Calculations on GaAl7N8 [Pmm2] with DFT (PBEsol) yield an average volume per atom of 10.6 Å³ per atom.

With r2SCAN+rVV10, we obtain for RhCo2Ni [Pmm2] a N(E) within ~0.2 eV of EF of 0.751 states/eV per atom, an average Fermi velocity of 3.270 10⁵ m/s, an electron spin polarization in an energy window around EF of -57.82 % and a highest spin moment of any atom of 2.011 μ_B.

With DFT (PBE), we obtain for Li2PbIn [P4/mmm, tetragonal] (ordering with P4/mmm symmetry, 67% of pairs unlike) an average volume per atom of 21.3 Å³ per atom.

With vdW-DF-cx, we obtain for high-temperature clinoenstatite (MgSiO3) (biaxially strained by -1% in the (010) plane) a calculated band gap of 4.60 eV. When unstrained MgSiO3 (enstatite, Pbca) is measured, the band gap is 8.8 eV (300 K, normal-incidence specular reflectance).

Calculations on L12 Fe3Pt [Pm-3m, cubic] (ε_[001] = -1%, uniaxial) with PET-OMat-S (machine-learned potential) yield an elastic strain energy of 0.139 meV/atom and a σ_uniaxial (tensile > 0) of -0.348 GPa.

Calculations on Ti2HfMoC4 [C2/m, monoclinic] with PET-OMAD-S (machine-learned potential) (remark: without LO-TO splitting) yield a highest Γ-point phonon frequency of 708 1/cm.

With PBE+D3(BJ), we obtain for Nb3ReS4Se4 [P3m1] a calculated density of 6.458 g/cm³, a ⟨dNN⟩ of 2.486 Å, an a-axis length of 3.343 Å, a lattice parameter c of 24.15 Å and a mean Nb-site bond distance (CN = 6) of 2.525 Å.

Calculations on Ti2CGe MAX phase [P63/mmc] (+1% uniaxial strain along [0001]) with LAK (remark: doubtful) yield a N(E) within ~0.2 eV of EF of 0.387 states/eV per atom.